{"formula": "ZrCoGe(010) surface", "sg": "Pnma", "case": "5.8 Å film", "xc": "PBEsol", "density of states N(E) averaged over approximately E_F ± 0.2 eV [states/eV per atom]": 0.753}